First-principles data

CsK4CuAs2 [P63/mmc] (temperature: 1200) was studied in PET-MAD, by classical dynamics at 300 K, where its linear thermal expansion coefficient at 300 K from molecular dynamics with a universal interatomic potential equals 30.1 ppm/°C.
Within PET-MAD, by classical dynamics at 300 K, Sc5Te6 [C2/m] (temperature: 1200) is found to have a linear thermal expansion coefficient at 300 K from molecular dynamics with a universal interatomic potential of 16.6 ppm/°C.
Within PET-MAD, by classical dynamics at 300 K, epsilon-Cu3Sn [Pmmn] (temperature: 800) is found to have a linear thermal expansion coefficient at 300 K from molecular dynamics with a universal interatomic potential of 22.2 ppm/°C.
Within PET-MAD, by classical dynamics at 300 K, SrAl2S4 [Fddd] (temperature: 1200) is found to have a linear thermal expansion coefficient at 300 K from molecular dynamics with a universal interatomic potential of 13.9 ppm/°C.
Fe3O2(O2)3 [R-3m] (temperature: 1600) was studied in PET-OMat, by classical dynamics at 300 K, where its linear thermal expansion coefficient at 300 K from molecular dynamics with a universal interatomic potential equals 11.8 ppm/°C.
Within PET-MAD, by classical dynamics at 300 K, HfMoN [P4/nmm] (temperature: 1600) is found to have a linear thermal expansion coefficient at 300 K from molecular dynamics with a universal interatomic potential of 6.9 ppm/°C.
Fe4AlSi3 [P4/mmm] (temperature: 1600) was studied in PET-MAD, by classical dynamics at 300 K, where its linear thermal expansion coefficient at 300 K from molecular dynamics with a universal interatomic potential equals 11.5 ppm/°C.
Within PET-MAD, by classical dynamics at 300 K, CoGaSn [F-43m] (temperature: 1600) is found to have a linear thermal expansion coefficient at 300 K from molecular dynamics with a universal interatomic potential of 17.1 ppm/°C.